Crystal	Symmetry	Method	Remark	Result
Au1 Be1 Cd1 In1 Te4	I4̄	a learned potential, harmonic, on a structure that the potential relaxed and DFT didn't	-	frequency of the softest zone-centre optic mode with a machine-learning interatomic potential (negative when imaginary) 31 cm^-1; ML-potential frequency of the top Gamma-point phonon excluding the LO shift 442 cm^-1; lowest cell-doubling zone-boundary phonon frequency (MLIP, imaginary modes shown as negative) 26 cm^-1; imaginary soft-mode frequency from an ML potential (most negative value, 0 if none) 0 cm^-1; highest phonon frequency from a machine-learned interatomic potential 455 cm^-1; mean phonon frequency ⟨ω⟩ (MLIP) 148 cm^-1
Al1 N2 Si1 Ti4	P6̄m2	r2SCAN	-	crystallographic density Dx 4.50 g/cc; E_coh 5.87 eV per atom; D(EF) 0.459 per eV per atom
La2 Mg1 (1 1 0) surface	I4/mmm	r2SCAN	-	surface energy γ 0.8 J/m²
RbLaCu4O8	Pban	HSE06	-	net spin moment 0.0 μB per atom
C2 Cl2 Y3	R3̄m	r2SCAN+D4	-	calculated E_gap 0.0 eV
Bi2 Cs6 Pt1 (011̄2) surface	R3̄m	r2SCAN	perhaps lowered by a distortion	surface energy γ 0.1 J/m²
F1 Mo1 O2	P3₁21	r2SCAN+rVV10, harmonic	-	frequency of the lowest-lying optic mode at the Brillouin-zone centre (r²SCAN, imaginary taken as negative) 132 cm^-1; r2SCAN wavenumber of the highest optical mode at Γ excluding the non-analytical term 827 cm^-1; min. cell-doubling phonon freq. (r2SCAN, imaginary as negative) 32 cm^-1; frequency of the most unstable phonon mode from r2SCAN (negative, or 0 if all modes are stable) 0 cm^-1; maximum phonon wavenumber at the r2SCAN level 912 cm^-1; phonon DOS centroid (r2SCAN) 367 cm^-1
Al5 La1 Mg7	Imm2	r2SCAN	-	calculated E_gap 0.0 eV
La1 O6 Sb1 Ti1	P312	r2SCAN	-	lattice thermal conductivity along the a axis at 300 K from the Boltzmann transport equation with r2SCAN 5.30 W m⁻¹ K⁻¹; b-axis lattice thermal conductivity at 300 K from the Boltzmann transport equation with r2SCAN 5.30 W m⁻¹ K⁻¹; lattice thermal conductivity along the c axis at 300 K (BTE, r2SCAN) 4.29 W m⁻¹ K⁻¹; Λ50 at 300 K (phonon BTE, r2SCAN) 15.6 nm; r2SCAN-BTE orientationally averaged lattice thermal conductivity at 300 K in the isotopically pure limit 4.98 W m⁻¹ K⁻¹; 4ph scattering rate Γ_4ph normalised by the total rate for heat-carrying modes at 300 K (BTE with r2SCAN force constants) 4.4 %
As3 Cs1 O16 Zr4 (0 0 1) surface	P4̄2m	r2SCAN	-	ionization potential (IP) 5.3 eV
Cs2 Mg1 Te2	Ibam	r2SCAN+rVV10	-	compression modulus 17 GPa
As2 Cd5 Ge1 S4	P4̄m2	r2SCAN	-	formation energy from the elements -0.6 eV per atom